Computed values

## Hg4SSeTe2 (No. 121), neutral antisite Hg on the S sublattice, simulation box of 32 atoms
HSE06 results
calculated widest band gap in the vicinity of the Fermi level: 0.403 eV
calculated energy gap between occupied and unoccupied states: 0.000 eV

## Ga2Al2As3Sb (No. 8), neutral Ga vacancy (site 1 of 4), simulation box of 48 atoms
HSE06 results
remark: doubtful: the moment doesn't fit the electron count, so bands are partly filled on this k-mesh
calculated widest band gap in the vicinity of the Fermi level: 0.293 eV
calculated energy gap between occupied and unoccupied states: 0.000 eV
total spin magnetic moment of the cell: 1.503 μ_B
max. atomic spin moment ms: 0.334 μ_B

## MgCd4Se2Te3 (No. 8), neutral Cd vacancy (next to 4 Te), simulation box of 30 atoms
HSE12s results
remark: doubtful: the moment doesn't fit the electron count, so bands are partly filled on this k-mesh
calculated widest band gap in the vicinity of the Fermi level: 0.921 eV
calculated energy gap between occupied and unoccupied states: 0.000 eV
total spin magnetic moment of the cell: 1 μ_B
max. atomic spin moment ms: 0.152 μ_B

## InGeS3, neutral antisite Ge on the S sublattice (site 3 of 3) in a sheet, simulation box of 30 atoms
HISS results
calculated widest band gap in the vicinity of the Fermi level: 1.540 eV
calculated energy gap between occupied and unoccupied states: 1.540 eV

## Cd4STe3 (No. 25), Al replacing Cd (next to 4 Te), on 1 of 16 sublattice sites
HSE06 results
calculated widest band gap in the vicinity of the Fermi level: 1.336 eV
calculated energy gap between occupied and unoccupied states: 0.000 eV

## Cd6HgS4Se3 (No. 160)
HSE06 results
calculated widest band gap in the vicinity of the Fermi level: 1.358 eV
calculated energy gap between occupied and unoccupied states: 1.358 eV

## KVCl6 (F-43m), neutral V vacancy, 32-atom cell
HSE06 results
remark: doubtful
calculated widest band gap in the vicinity of the Fermi level: 1.053 eV

## ZnAs2 (zinc diarsenide) (No. 96)
DSH results
calculated widest band gap in the vicinity of the Fermi level: 1.688 eV
calculated energy gap between occupied and unoccupied states: 1.688 eV
measured: ZnAs2 (P21/c): band gap 0.92 eV

## ScZnGaO4 (No. 160), neutral Zn vacancy, simulation box of 28 atoms
HSE06 results
calculated widest band gap in the vicinity of the Fermi level: 2.593 eV
calculated energy gap between occupied and unoccupied states: 1.364 eV
total spin magnetic moment of the cell: 2 μ_B
max. atomic spin moment ms: 0.541 μ_B

## Cs3BP2 (No. 15)
MVS results
calculated widest band gap in the vicinity of the Fermi level: 2.427 eV
calculated energy gap between occupied and unoccupied states: 2.427 eV

## MgZnSe2 (No. 8)
HSEsol+SOC results
calculated widest band gap in the vicinity of the Fermi level: 2.662 eV
calculated energy gap between occupied and unoccupied states: 2.662 eV

## Rb3KAg2Sb2 (No. 6), Sr replacing K, on 1 of 4 sublattice sites
optB88-vdW results
calculated widest band gap in the vicinity of the Fermi level: 1.119 eV
calculated energy gap between occupied and unoccupied states: 0.000 eV